Simulation summary

At the r2SCAN level, ScSeTe<sub>3</sub>Y (P-1) shows a volumetric mass density of 5.56 g/cm^3, an energy above the lowest-energy combination of other phases of 78 meV per atom and an atomization energy per atom of 4.29 eV per atom.
At the r2SCAN level, Ta<sub>8</sub>W (I4/mmm) shows a volumetric mass density of 16.94 g/cm^3, an energy above the lowest-energy combination of other phases of 12 meV per atom, an atomization energy per atom of 7.98 eV per atom and a DOS(E<sub>F</sub>) of 1.09 per eV per atom.
At the r2SCAN level, N<sub>6</sub>NbZr<sub>5</sub> (C2/m) (nonmagnetic calculation) shows a volumetric mass density of 7.40 g/cm^3, an atomization energy per atom of 7.09 eV per atom and a DOS(E<sub>F</sub>) of 0.34 per eV per atom.
At the r2SCAN level, Sr2IrO4 (I41/acd) shows a volumetric mass density of 7.38 g/cm^3, an energy above the lowest-energy combination of other phases of 7 meV per atom, an atomization energy per atom of 5.35 eV per atom and a DOS(E<sub>F</sub>) of 0.33 per eV per atom.
According to r2SCAN, CN<sub>3</sub>Nb<sub>2</sub>Zr<sub>2</sub> (P4mm) has a volumetric mass density of 7.58 g/cm^3, an atomization energy per atom of 7.17 eV per atom and a DOS(E<sub>F</sub>) of 0.348 per eV per atom.
At the r2SCAN+rVV10 level, ScAlRhTa3O6F12 (P3) shows a volumetric mass density of 5.62 g/cm^3, an energy above the lowest-energy combination of other phases of 78 meV per atom and an atomization energy per atom of 6.03 eV per atom.
At the r2SCAN level, CoSbV (F-43m) shows a volumetric mass density of 7.84 g/cm^3, an energy above the lowest-energy combination of other phases of 53 meV per atom, an atomization energy per atom of 4.16 eV per atom and a DOS(E<sub>F</sub>) of 0.96 per eV per atom.
At the r2SCAN level, B<sub>2</sub>O<sub>6</sub>RhSc (R-3) shows a volumetric mass density of 4.62 g/cm^3, an energy above the lowest-energy combination of other phases of 13 meV per atom and an atomization energy per atom of 6.39 eV per atom.
According to r2SCAN, Co<sub>2</sub>CrMgP<sub>2</sub> (P2<sub>1</sub>/m) has a volumetric mass density of 5.83 g/cm^3, an energy above the lowest-energy combination of other phases of 22 meV per atom, an atomization energy per atom of 4.14 eV per atom and a DOS(E<sub>F</sub>) of 0.39 per eV per atom.
According to r2SCAN+D4, As<sub>2</sub>SiTe<sub>4</sub> (R-3m) has a volumetric mass density of 6.07 g/cm^3, an energy above the lowest-energy combination of other phases of 124 meV per atom and a DOS(E<sub>F</sub>) of 0.029 per eV per atom.
According to r2SCAN, Sr2BiO4 (Pbam) has a volumetric mass density of 6.57 g/cm^3, an energy above the lowest-energy combination of other phases of 41 meV per atom, an atomization energy per atom of 4.72 eV per atom and a DOS(E<sub>F</sub>) of 0.29 per eV per atom.
At the r2SCAN level, Hf<sub>3</sub>N<sub>4</sub>Nb (Pm-3m) shows a volumetric mass density of 12.50 g/cm^3, an energy above the lowest-energy combination of other phases of 81 meV per atom, an atomization energy per atom of 7.32 eV per atom and a DOS(E<sub>F</sub>) of 0.36 per eV per atom.